Calculated properties

compound	symmetry	case	functional	remark	result
F6Ni2Sr	P-31m	-	WC	-	magnetic moment 0.44 Bohr magnetons per atom
Al3Ga2PtSc3	P-62m	-	DFT (PBEsol)	-	c33 201.1 GPa; c44 97.99 GPa; Poisson's ratio (Hill) 0.208; polycrystalline P-wave velocity 6.079 km/s; aggregate shear-wave velocity V_S 3.693 km/s; θ_D^el 469.3 K
Cd2Hg2SeTe3	Pmm2	Br-on-Te substitution (Br_Te) (site 1 of 2), 1 of 12 replaced	DFT (PBEsol)	doubtful	substitution energy E_sub -0.28 eV
GeSi11Sn2	Cm	Pb-on-Sn substitution (Pb_Sn) (site 1 of 2), 1 of 6 replaced	DFT (r2SCAN)	-	cell length a 6.883 Å; b-axis length 3.972 Å; c-axis lattice parameter 22.93 Å; average of the 4 shortest interatomic distances from the doping site 2.579 Å; change in cell volume per atom 0.367 %
BaZnO2 (barium zinc oxide)	Cmcm	neutral Li in an interstitial position (Li_i), 32-atom simulation cell	DFT (PBEsol)	-	computed width of the largest electronic gap close to E_F 2.306 eV; computed E_LUMO − E_HOMO 0.000 eV
PtS6SnTi	Cm	isolated sheet, 2-layer stack	r2SCAN+rVV10	doubtful	E_vac − E_VBM 6.43 eV
Ni6AlTe2	Cm	neutral Al vacancy, 36-atom cell	N12	-	DOS within ~0.4 eV of E_F 0.936 states/eV per atom
Ge2ScY2	P4/mbm	-	hybrid DFT (HSE06)	-	computed band-gap energy 0.00 eV
CrNi7	Fm-3m	Co substituting for Ni (next to 12 Ni), 1 in 28	DFT (r2SCAN)	-	DOS within ~0.4 eV of E_F 1.167 states/eV per atom; spin polarisation near the Fermi level -25.02 %; net spin magnetic moment per cell 29.08 μB; largest atomic spin magnetic moment 2.698 μB
ZrTiNb2N4	P3m1	(11-20) surface, 6.0 Å film	DFT (r2SCAN)	-	DOS within ~0.2 eV of E_F 0.586 states/eV per atom
Ca6Pd2Ge	P-62m	(10-10) surface, 20.1 Å film	BEEF-vdW	doubtful: it includes the strain energy of another functional's geometry	surface energy γ 0.57 J/m2
Sc2Se	P-3m1	neutral H in an interstitial position (H_i), 27-atom cell, chemical potentials of the pure elements	MACE-MPA-0 (machine-learned potential)	-	formation energy -1.15 eV